Computed values

1. Ba$_{4}$Mg$_{5}$La intermetallic (P4/mmm): DFT-r2SCAN (remark: doubtful) DOS within ~0.2 eV of E$_{F}$ 0.965 states/eV per atom
2. scandium nickel phosphide (ScNi$_{8}$P$_{2}$) (C2/m), (0 0 1) slab, 6.7 Å film: vdW-DF-cx DOS within ~0.2 eV of E$_{F}$ 0.631 states/eV per atom
3. Zn4Al3 (P63/m), (0001) surface, 11.5 Å film: DFT (LDA) (remark: doubtful) DOS within ~0.2 eV of E$_{F}$ 0.377 states/eV per atom
4. copper platinum antimonide (CuPtSb) (Cmce), (0 1 0) slab, 12.0 Å film: DFT-PBEsol DOS within ~0.2 eV of E$_{F}$ 0.502 states/eV per atom
5. TiFe$_{3}$Al$_{2}$ intermetallic (P4/mmm), (1 1 0) slab, 12.2 Å film: DFT-r2SCAN (remark: doubtful) DOS within ~0.2 eV of E$_{F}$ 0.692 states/eV per atom, electron spin polarization in an energy window around E$_{F}$ -31.23 %, largest single-site spin moment (m$_{max}$) 2.372 μ_B
6. ScPdGa intermetallic, (001)-cut slab, about 8 Å thick, with Si for the outermost Ga: optPBE-vdW DOS within ~0.2 eV of E$_{F}$ 0.587 states/eV per atom
7. Ag2Cu3Al (P2/m), (001) surface, 13.1 Å film: DFT-PBEsol DOS within ~0.2 eV of E$_{F}$ 0.290 states/eV per atom
8. In$_{3}$PSb$_{2}$ (P$\bar{3}$m1): DFT-HSE06 (remark: doubtful) DOS within ~0.2 eV of E$_{F}$ 0.378 states/eV per atom
9. (1 1 0) ordered Ba$_{0.8}$Sr$_{0.2}$Zn surface (P4/mmm), 11.2 Å film: HSE12s DOS within ~0.2 eV of E$_{F}$ 0.840 states/eV per atom
10. lanthanum aluminum germanide (La$_{8}$Al$_{2}$Ge) (C2/m), (0 1 0) slab, 7.8 Å film: DFT (LDA) DOS within ~0.2 eV of E$_{F}$ 1.231 states/eV per atom
11. Y3MnAl3Ge2 (P-62m): HISS (remark: not the ground state) DOS within ~0.2 eV of E$_{F}$ 0.331 states/eV per atom, electron spin polarization in an energy window around E$_{F}$ 11.27 %, largest single-site spin moment (m$_{max}$) 3.967 μ_B
12. Ca$_{3}$Mg$_{2}$Ag intermetallic (P4/mmm), (1 1 0) slab, 5.2 Å film: DFT-HSE06 DOS within ~0.2 eV of E$_{F}$ 0.622 states/eV per atom